Computed values

[r2SCAN+rVV10 + harmonic transition-state theory on rescaled r2SCAN geometries and vibrations] Ta2C (space group P-3m1), Cl migration by the interstitial mechanism, at rest Cl takes a site of C and pushes that atom out, in the fastest direction, within the (001) plane, under 1 bar of Cl2, as if the solution stayed dilute and no compound formed (remark: not checked against measurements; the lowest interstitial has a host atom off its site, which may take a high barrier to reach; in the undisturbed crystal it would dissolve less, bind to vacancies more strongly and perhaps move faster; one saddle of the network is mostly a move of host atoms, with an assumed prefactor; one hop wasn't confirmed by a DFT saddle, so a barrier may be higher; reaching this path from the most stable site may cost more): log10 P (permeability in atoms/m/s, T = 100 °C) = -76.6, log10 P (permeability in atoms/m/s, T = 400 °C) = -34.9, log10 P (permeability in atoms/m/s, T = 800 °C) = -15.5
[rev-vdW-DF2] clean Ta(110), ordered monolayer of the amine C4H11N (R-NH2 → RNH2*, R = butyl), areal density 5.21 nm⁻², 2-molecule supercell (remark: this kind of calculation missed its lab check; such tilts were far too large): avg. tail tilt vs. surface normal = 22 degrees
[G0W0@ωB97X-D3(BJ)//ωB97X-D3(BJ)] gaseous TaOF3, name: trifluorooxotantalum (remark: not checked against measurements): IE of occupied level 1, numbered from the top with degenerate levels merged = 13.0 eV, IE of occupied level 2, numbered from the top with degenerate levels merged = 13.3 eV, IE of occupied level 3, numbered from the top with degenerate levels merged = 16.0 eV, IE of occupied level 4, numbered from the top with degenerate levels merged = 16.5 eV, IE of occupied level 5, numbered from the top with degenerate levels merged = 16.9 eV, IE of occupied level 6, numbered from the top with degenerate levels merged = 17.4 eV
[PBEsol on HSE06 geometries] cubic Y2O3 (space group Ia-3, no. 206), silicon substituting for yttrium, charge +2, spin 1/2, on the Y site with 6 O at a mean 2.28 Å, about C1 symmetry, nucleus: Y with 6 O at 2.21 to 2.53 Å, 2.34 Å from the atom with the most spin (remark: the isotropic part lacks core polarization): A_iso(⁸⁹Y) = 4.28 MHz, A_dip(⁸⁹Y) (A∥ = A_iso + 2A_dip) = 0.09 MHz
[r2SCAN+rVV10] short-circuited metal-ferroelectric-metal capacitor of P4mm PbTiO3(001) with RuO2-terminated SrRuO3(001) as the metal, PbO-terminated, 17 cation planes, SrRuO3 cubic perovskite electrodes strained to the film, abrupt single domain, full La substitution in the top terminal plane, P toward the bottom interface, planes numbered from the top (remark: not checked against measurements): cation ⟨q_Bader⟩ in cation layer 7 = 1.43 e, cation ⟨q_Bader⟩ in cation layer 8 = 2.30 e, cation ⟨q_Bader⟩ in cation layer 9 = 1.43 e, cation ⟨q_Bader⟩ in cation layer 10 = 2.30 e, cation ⟨q_Bader⟩ in cation layer 11 = 1.43 e, cation ⟨q_Bader⟩ in cation layer 12 = 2.30 e
[DD-PBE0 on HSE06 geometries] baddeleyite (ZrO2), germanium substituting for zirconium complexed with germanium substituting for zirconium, charge -1, spin 1/2, about C1 symmetry, nucleus: Zr with 7 O at 2.05 to 2.27 Å, 3.64 Å from the atom with the most spin (remark: this charge is never the stable one): ⁹¹Zr nuclear quadrupole coupling constant (NQCC) = -20.3 MHz, atomic spin population (Voronoi partitioning) = 0.009 electrons
[r2SCAN molecular dynamics] initially clean Mo(100) with 2.5 F atoms added per nm², recoil ejection of MoF from the surface, kick along the outward normal to the group MoF as a whole with ligands that it shared with its neighbours, which has 9 Mo-Mo and 1 F-Mo bonds to the surface and whose Mo lies 1.67 Å below the highest atom, 0.79 nm² cell at 0 K (remark: this method missed its lab check on differences between elements' cohesive energies; the threshold for a recoil of one of its atoms alone could be quite different): Eth for recoil ejection = 7.70 eV, threshold recoil energy divided by the unrelaxed removal energy = 1.04
[r2SCAN+rVV10] bilayer of boron phosphide on WSSe (Se-W-S from the bottom) midway between AbA Bc and AbA Ca stacking, stacking order: bottom → top, anions: uppercase, in-plane lattices: strained to match (remark: not checked against measurements): ΔE w.r.t. AbA Bc stacking = 24.12 meV per unit cell, van der Waals gap (distance between facing atomic planes) = 3.541 angstrom, ΔV (top vacuum − bottom vacuum) = -596.9 mV
[DFT-HSE06] two C-for-S substitutions on adjacent sites of one S plane in free-standing 2H-phase monolayer WS2: stable defect charge q (EF = midgap) = 0.00 e, upper end of the range of stable charges = 0.00 e, lowest thermodynamically stable charge state = -1 e
[ωB97M-V/SMD//B3LYP-D4] second transition state in the aqueous cleavage of the Si-Si bond of SiF2-Si on an edge of a ten-atom cage cut from silicon and capped with H, as on a (100) face (a cluster model of silicon) by water (helped by NH3), 3 further explicit waters, etchant at 1 mol/L, associative path; at this point: H transfer: bond order (Wiberg) of the Si–Si linkage to the departing fragment = 0.91, IAO atomic charge at the Si centre = 1.19 e, partial charge on the leaving silicon from intrinsic atomic orbital analysis = -0.03 e
[rev-vdW-DF2] HfF4* + SiCl3* → HfF3* + SiCl3F* on the Si-terminated HfSi(210) surface, Miller indices referred to axes b < c < a (remark: further bonds break past the saddle): Hf-F bond length in the transition state (breaking bond) = 2.67 angstrom, F-Si separation at the saddle point for the nascent bond = 2.00 angstrom, absolute value of the transition-state imaginary frequency, frozen slab = 118 1/cm, q_Bader(ads) at the TS = -1.11 e, change in forward activation energy on including zero-point energy = -0.01 eV
[DFT-r2SCAN] amorphous In-Zn oxide (In:Zn = 2:1), O atom (bonded to 3 In and 1 Zn; 3.32 Å from the defect) at interstitial H (charge +1; as a hydroxyl; nearest metals In at 2.6 Å, In at 2.6 Å, In at 2.6 Å, In at 2.7 Å and Zn at 2.8 Å) (remark: not checked against measurements; a learned potential made the glass; includes a lasting rearrangement of the glass; without the cell's charged background, about 0.2 eV higher per unit of positive charge; with the core hole its sign may differ): initial-state O 1s core-level binding energy shift relative to the O average in the defect-free film = 0.25 eV, change in the atom's initial-state O 1s binding energy on introducing the defect = -0.01 eV
[ωB97M-V/SMD//B3LYP-D4] aqueous Si(OSiH3)F2-OSiH3 + HF2⁻ reaction (Si–O cleavage, SiO2 cluster model), with 6 extra explicit water molecules and 1 M etchant, via an associative route (remark: this method missed its lab check; in ωB97M-V/SMD it lies below a neighboring minimum, so is no barrier from that side): relative Gibbs energy of the third transition state (hydrogen transfer, 25 °C, separated reactants = 0) = -4.5 kJ/mol
[r2SCAN+rVV10] H/Si(100)-(2×1) with one H at each end of every dimer, reaction Si-H* + SiH2(NEt2)2 → Si-NEt2* + SiH3(NEt2) (ligand's swap with surface hydrogen), 1.18 nm² supercell (remark: crowded by its periodic images): surface-normal dipole of the simulation cell at the TS minus that of the surface before reaction (positive outwards) = 0.44 e Å, transition-state Hirshfeld charge of the reacting hydrogen atom = -0.12 e, transition-state Hirshfeld charge of the reacting nitrogen atom = -0.09 e
[LAK on r2SCAN geometries] amorphous ternary oxide containing gallium and zinc in a mole ratio of 5 to 1, O atom (bonded to 2 Ga and 1 Zn; 2.89 Å from the defect) at interstitial H (charge -1; as H on metal; nearest metals Ga at 1.5 Å, Ga at 2.7 Å, Ga at 2.8 Å, Ga at 3.2 Å and Zn at 3.4 Å) (remark: such values missed their lab check; a learned potential made the glass; usually not the lowest form at this charge): nuclear quadrupole coupling constant C_Q of ¹⁷O = 5.20 MHz
[HSE06 ΔSCF on r2SCAN+rVV10 geometries] Si0.5Ge0.5(100) with all dimers as OH–Si–Ge–H, alternating in orientation along the row, C atom (in C2H5; bonded to 3 H and C) of reacted AlEt3 (split into C4H11AlO (with OH from the slab, with no bond to the surface) and C2H5 (on Si)), adsorbed at a surface density of 0.82 × 10¹⁴ per cm² (remark: not checked against measurements; one random arrangement of the alloy; other products may be lower): C 1s BE shift from gas-phase Et3Al (reference atom: C bonded to 3 H and C) = -1.18 eV
[rev-vdW-DF2] COOH adsorbed on Ir(111) precovered with 1.9 hfac per nm², 1.61 nm² cell, hfac: hexafluoroacetylacetonate (remark: this method missed its lab check on clean surfaces): formation energy referenced to gas-phase H2O, CH4 and H2 = 1.15 eV
[RPBE//r2SCAN+rVV10] β-Si3N4(0001) with Cl and NH coverages of 6.0 and 6.0 nm⁻², etch step (*N)2(*NH)SiCl + HF(g) + H2O(g) → (*N)2(*NH)SiF + HCl(g) + H2O(g) (HF replacing Cl, with H2O as the proton's relay), 1.50 nm² surface cell (remark: not checked against measurements): ΔE_ads of the co-adsorbed reactant pair (negative if favorable) = 0.05 eV, overall reaction energy (isolated reactants to isolated products) = -0.74 eV, ΔE_rxn from isolated reactants to adsorbed products (before desorption) = -0.77 eV, energy change on desorption of both gaseous product molecules = 0.03 eV
[DFT-r2SCAN] amorphous phase of In-Ga-Zn-O with 1:3:6 cation stoichiometry, O atom (neighbours Zn at 1.95 Å (which has 4 O), Ga at 1.96 Å (3 O), Zn at 1.98 Å (4 O), In at 2.21 Å (5 O); 3.21 Å from the defect) at an O vacancy (charge 0; the missing O was bonded to 1 Ga and 2 Zn; nearest metals Zn at 1.3 Å, Ga at 1.6 Å, Ga at 2.8 Å, Zn at 2.9 Å and Zn at 3.4 Å) (remark: not checked against measurements; a learned potential made the glass; with the core hole its sign may differ): initial-state O 1s core-level binding energy shift relative to the O average in the defect-free film = 0.19 eV, change in the atom's initial-state O 1s binding energy on introducing the defect = 0.54 eV
[PBEsol on HSE06 geometries] monoclinic HfO2, aluminum substituting for hafnium complexed with a copper interstitial defect, charge +1, spin 1/2, about C1 symmetry, nucleus: Hf with 7 O at 2.07 to 2.22 Å and 1 Cu at 2.69 Å, 2.69 Å from the atom with the most spin (remark: hardly checked against measurements for such a metal; the isotropic part lacks core polarization): isotropic hyperfine coupling constant of ¹⁷⁷Hf = -4.55 MHz, ¹⁷⁷Hf dipolar HFC A_dip (A∥ = A_iso + 2A_dip) = -0.19 MHz
[DFT-r2SCAN] amorphous ternary oxide containing indium and zinc in a mole ratio of 5 to 1, O atom (bonded to 3 In; 3.37 Å from the defect) at interstitial H (charge -1; as a hydroxyl; nearest metals Zn at 2.4 Å, In at 2.6 Å, In at 2.6 Å, In at 2.7 Å and In at 2.9 Å) (remark: not checked against measurements; a learned potential made the glass; metals trap two of the electrons, and in HSE06 such forms are almost never as stable as charge +1; includes a lasting rearrangement of the glass; without the cell's charged background, about 0.2 eV higher per unit of positive charge; with the core hole its sign may differ): initial-state O 1s core-level binding energy shift relative to the O average in the defect-free film = -0.27 eV, change in the atom's initial-state O 1s binding energy on introducing the defect = 0.16 eV
[rev-vdW-DF2] the reaction Si3H8* → SiH3SiHSiH3* + H* on Ni-terminated δ-Ni2Si(100) (axes b < a < c) precovered with 13.4 Si per nm², 1.05 nm² cell (remark: not checked against measurements; the surface itself rearranges): ΔrE for separately adsorbed species = -1.42 eV
[r2SCAN with HSE06 band edges] rhombohedral Pb2ZrTiO6 (lead zirconium titanium oxide) (space group R3m, no. 160), lithium interstitial defect, at the chemical-potential limit giving the lowest formation energy, Δμ(Li) = -2.26 eV (elemental reference) (remark: a lower state may be missing; not checked against measurements): formation energy in the +1 charge state with the Fermi level at the valence band maximum = -1.05 eV, E_form (EF at midgap) = 0.89 eV
[DFT-r2SCAN] amorphous phase of In-Ga-Zn-O with 1:1:4 cation stoichiometry, Zn atom (bonded to 4 O; 3.86 Å from the defect) at an O vacancy (charge +2; the missing O was bonded to 1 In, 1 Ga and 2 Zn; nearest metals Zn at 2.1 Å, Zn at 2.3 Å, Ga at 2.3 Å, In at 2.6 Å and Ga at 2.9 Å) (remark: such values missed their lab check; a learned potential made the glass): ⁶⁷Zn NQCC (C_Q) = 13.1 MHz, electric-field-gradient (EFG) asymmetry η = 0.21
[rev-vdW-DF2] AlClF/Ni2Al3(10-11) (Al-terminated): net QTAIM charge on the adsorbate = -0.87 e, work-function difference between the surface with and without the adsorbate, one adsorbate per 1.21 nm² = 0.78 eV, highest adsorbate normal-mode frequency (harmonic approximation) = 517 1/cm
[DFT-HSE06] rutile SnO2 (space group P42/mnm, no. 136), calcium substituting for tin, total magnetic moment 2 μB for q = 0 and 1 μB for q = -1 (remark: such values missed their lab check): effective phonon energy at charge 0, 0/-1 configuration coordinate = 27 meV, E(q = -1, Req of q = 0) − E(q = -1, Req of q = -1) = 1.24 eV, SHR in charge state -1, from the geometry of charge state 0 = 34, effective phonon energy at charge -1, 0/-1 configuration coordinate = 31 meV
[DFT-PBEsol] hexagonal VSi2 (vanadium silicide) (space group P6222, no. 180), anti-site disordering, S = 0.50, where S = 1 is full order and S = 0 a random alloy, magnetic moments started ferromagnetic (remark: the lattice partly rebuilt itself on relaxing; a cell changed shape, which a film might not allow): ρ_calc = 4.52 g/cm^3, ΔV/V0 vs. the defect-free crystal with equal site count (uncertainty ≥ 0.5 percentage points) = 5.3 %
[rev-vdW-DF2] reaction 2 ScSi(s) + Si2Cl6(g) → 2 ScCl3(s) + 4 Si(s) (remark: not checked against measurements): ZPE-uncorrected reaction energy (electronic energies only) = -5.71 eV, Gibbs free energy change at 200 °C for gaseous reactants and products each at 1 bar = -4.66 eV, Gibbs free energy change at 300 °C for gaseous reactants and products each at 1 bar = -4.45 eV, Gibbs free energy change at 400 °C for gaseous reactants and products each at 1 bar = -4.25 eV
[DFT-HSE06] Sb on Si's site near the interface of SiO2 on Si(001) (model 3), site in the amorphous SiO2 film, 1.2 Å off interface 2, CN = 4 (O) (remark: one site in one model; includes a wider rearrangement of the stack; not converged with the cell's size; this method missed its lab check): (0/-1) charge transition level above the VBM of amorphous SiO2 = 4.89 eV, energy from the 0/-1 transition level up to the amorphous SiO2 CBM = 2.58 eV
[DFT-r2SCAN] intact Hf–O bond close to the HfO2/Ge(001) interface, 1.8 Å into the amorphous HfO2 from interface 1, the upper (001) face of Ge against HfO2, total charge 0, reaction: among the atoms of Hf-O + HF, a step that breaks O-Hf, O-Hf, O-Hf, O-Hf, Hf-O and O-H and forms O-Hf and O-H (remark: one path at one site in one model; a more direct path may be much lower; not checked against measurements): activation barrier in the forward direction = 1.85 eV, reverse activation energy = 2.41 eV
[DFT-r2SCAN] zinc-blende ZnSe (space group F-43m), Sn on Zn's site, net spin 0 μB at charge +2 and 1 μB at charge +1 (remark: such energies were too low in their lab check): vertical optical emission energy, conduction band to defect, charge +2 before capture = 0.60 eV, vertical optical transition energy for electron ionization at q = +1 = 1.56 eV, vertical emission energy for radiative capture of a hole by the defect in charge state +1 = 0.32 eV, vertical excitation energy from the VBM to the defect level, initial charge state +2 = 1.27 eV
[HSE06 ΔSCF on r2SCAN geometries] amorphous ternary oxide containing gallium and zinc in a mole ratio of 2 to 1, Ga atom (neighbours O at 1.83, 1.85, 1.87 and 1.88 Å; nearest metal Ga at 2.87 Å; 3.97 Å from the defect) at interstitial H (charge +1; as a hydroxyl; nearest metals Ga at 2.3 Å, Ga at 2.4 Å, Ga at 2.6 Å, Zn at 2.6 Å and Zn at 3.0 Å) (remark: not checked against measurements; a learned potential made the glass; without the cell's charged background, about 0.2 eV higher per unit of positive charge): Ga 2p core-level shift (CLS) from the mean Ga binding energy in the pristine film = 0.06 eV